Simulation summary

crystal; symmetry; system; method; remark; result
triclinic Hg3GeO4; P1; ε_biax = -0.75% in the (100) plane; r2SCAN+D3(BJ); -; "longest distance from Ge to its first shell of neighbours 1.780 Å; strain normal to the (100) plane 0.673 %"
monoclinic PtIr2NiGe4 (platinum iridium nickel germanide); Pm; -; r2SCAN meta-GGA; -; density of states within about 0.2 eV of the Fermi level 0.192 states/eV per atom
orthorhombic Y4PdPtN4 (yttrium palladium platinum nitride); Cmmm; -; r2SCAN meta-GGA; -; density of states within about 0.2 eV of the Fermi level 0.041 states/eV per atom
monoclinic In2MnHf2S6 (indium manganese hafnium sulfide); C2/m; -; HSE06 hybrid DFT; -; largest spin moment on one atom 4.425 μB
orthorhombic CsSr2BiO5 (cesium strontium bismuth oxide); Immm; at the lattice parameters of RbSr2BiO5; HSE06 hybrid DFT; doubtful; hole mass (harmonic mean over directions) 1.831 m_e
tetragonal intermetallic Ca2MgNi4Sn3; P-4m2; -; GGA-PBEsol; -; density of states within about 0.2 eV of the Fermi level 0.640 states/eV per atom
hexagonal TaCuSi (tantalum copper silicide); P63/mmc; -; GGA-PBEsol; -; lowest optical phonon at the zone centre (negative if imaginary) 117.0 cm⁻¹
Tl2CuMnCl6; C2/m; spins parallel; GGA-PBEsol; -; volume 22 Å³/atom
Cs4Au2PBi; Amm2; -; GGA-PBEsol; -; extinction coefficient at 193 nm 1.074
ZnPtO3; Cmmm; -; GGA-PBEsol; -; median energy of the optical transitions 4.766 eV
BaSrTi2Sn4O12; I4mm; -2% biaxial strain in the (001) plane; HSE06 hybrid DFT; -; calculated smallest direct gap 3.249 eV
Mn2Al3Ga3; C222; +2.4% biaxial strain in the (001) plane; PBEsol+DMFT; -; calculated band gap 0.0 eV
tetragonal intermetallic Co2Pd2Pt; I4mm; -; GGA-PBEsol; -; "density 13.34 g/cm³; mean distance to the nearest neighbour 2.543 Å; lattice constant a 2.663 Å; lattice constant c 18.46 Å; mean distance from the Pt site to its 12 nearest neighbours 2.688 Å"
tetragonal ordered Hf0.5Zr0.5IrCoIn; P-4m2; ε_biax = -1.6% in the (001) plane; PBEsol+DMFT; -; "largest lasting moment of a d shell in the paramagnet 0.773 μB; largest instantaneous moment of a d shell 1.544 μB; mass enhancement of the quasiparticles 2.351"
monoclinic intermetallic Nb2NiBi; P21/m; ε_biax = +0.5% in the (010) plane; r2SCAN+SOC; -; "density of states within about 0.2 eV of the Fermi level 0.826 states/eV per atom; energy relative to the unstrained cell 0.362 meV/atom; mean in-plane stress, positive in tension 0.507 GPa"
ilmenite-type ZnSiO3; -; -; GGA-PBEsol; -; calculated band gap 3.9 eV
tetragonal intermetallic TaPd2Cu; P4/mmm; -; LAK; doubtful: it includes the strain energy of another functional's geometry; energy of formation -0.1 eV/atom
Pd5Cu3; P63/mcm; -; MACE-MPA-0 (machine-learned potential); -; energy of formation 0.0 eV/atom
Ga4Al3P3As4; Imm2; -; SevenNet-0 (machine-learned potential); -; volume 22 Å³/atom
Pb2Cd2SnS5; I4mm; +1% biaxial strain in the (110) plane; HSE06 hybrid DFT; -; "calculated smallest direct gap 1.081 eV; energy relative to the unstrained cell 1.074 meV/atom; mean in-plane stress, positive in tension 0.852 GPa"
cubic intermetallic Fe5Al3; Im-3m; (001) biaxial strain, ε_∥ = +2%, ε_⊥ = 0; PBEsol+DMFT; -; calculated band gap 0.0 eV
rhombohedral Cd2BiSbO6; R-3; -; PET-OMat-S (machine-learned potential); -; "elastic constant C44 55.13 GPa; Poisson's ratio (Hill average) 0.303; longitudinal speed of sound in a polycrystal 5.112 km/s; transverse speed of sound in a polycrystal 2.718 km/s; elastic Debye temperature 368.9 K"
tetragonal In2GaBSb4; I-42m; -; GGA-PBEsol; -; energy of formation 0.1 eV/atom
triclinic CrPtF6 (chromium platinum fluoride); P-1; spin polarisation off; SOGGA; -; density of states within about 0.4 eV of the Fermi level 0.969 states/eV per atom